First-principles data

HSE06 ΔSCF on r2SCAN+rVV10 geometries predicts that a surface Hf atom (bonded to 6 O, and to N of the adsorbate; 1.0 Å below the adsorbate-free surface's top heavy atom; one of 3 alike) beside the adsorbed product of the step Hf(NEtMe)4 → Hf(NEtMe)3* + NEtMe* on pristine monoclinic HfO₂(1̄11) (adsorbed at an areal density of 0.76/nm²) (remark: its lab check passed, but had no case like this; its calibration, in a metal, may not carry over; the product may have lower forms; less sure for a transition metal in a compound) has a core-level Hf 4f7/2 binding energy (from the vacuum level of the adsorbate-free surface, calibrated to one measured line) of 21.54 eV.

PBEsol ΔSCF on r2SCAN+rVV10 geometries predicts that a Hf atom (in Cl2HHfO; bonded to O and 2 Cl, and to 3 O of the surface) of the adsorbed product of the step O-HfCl3* + H2O → O-HfCl2(OH)* + HCl (earlier: HfCl4 binds at O-H and loses Cl as HCl) on surface-hydroxylated (0001) α-Al₂O₃ (areal density of bridging OH = 15.3 nm⁻²) (adsorbed at an areal density of 0.73/nm²) (remark: its lab check passed, but had no case like this; its calibration, in a metal, may not carry over; the product may have lower forms; less sure for a transition metal in a compound) has a core-level Hf 4f7/2 binding energy (from the vacuum level of the adsorbate-free surface, calibrated to one measured line) of 20.51 eV.

r2SCAN ΔSCF on r2SCAN+rVV10 geometries gives a Hf atom (in Br3Hf; bonded to 3 Br, and to 2 O of the surface) of reacted HfBr4 (split into Br3Hf (on O and Si) and Br (on Si)) on dehydrated amorphous SiO₂ with strained, exposed Si sites and 1.4 free OH/nm² (adsorbed at an areal density of 0.69/nm²) (remark: its lab check passed, but had no case like this; one small patch, and a learned potential made the glass; the surface is metastable, as it has a lower form; its calibration, in a metal, may not carry over; other products may be lower; less sure for a transition metal in a compound) a core-level Hf 4f7/2 binding energy (from the vacuum level of the adsorbate-free surface, calibrated to one measured line) of 22.79 eV.